Simulation summary

Formula & Symmetry & System & Method & Remark & Result \\
\hline
rhombohedral AlPtLa2 (11-20) surface & #160 & thickness t = 13.6 Å & HSE12 & - & density of states within about 0.2 eV of the Fermi level 0.555 states/eV per atom \\
trigonal Mn2ZrLiSe6 & #164 & neutral Se on the Mn site (Se_Mn), 30-atom cell, chemical potentials of the pure elements & rVV10 & - & formation energy 1.80 eV \\
tetragonal CrMo3 (110) surface & #123 & thickness t = 8.7 Å & vdW-DF3-opt2 & doubtful: it includes the strain energy of another functional's geometry & surface energy 3.12 J/m² \\
tetragonal GaCu2LaGe (100) surface & #129 & thickness t = 6.3 Å & LDA & doubtful & density of states within about 0.2 eV of the Fermi level 0.639 states/eV per atom \\
orthorhombic Pt2TaSi3 (110) surface & #26 & thickness t = 10.0 Å & MACE-MPA-0 (machine-learned potential) & - & surface energy 1.69 J/m² \\
tetragonal Zr2La2O5Te2 (101) surface & #139 & thickness t = 8.1 Å & SevenNet-0 (machine-learned potential) & - & surface energy 0.50 J/m² \\
orthorhombic In6Rh5 & #71 & - & PET-MAD-S 1.6 (machine-learned potential) & - & bulk modulus 124 GPa \\
trigonal GaZnNi4Hf2 & #164 & - & r²SCAN & - & formation energy -0.52 eV per atom \\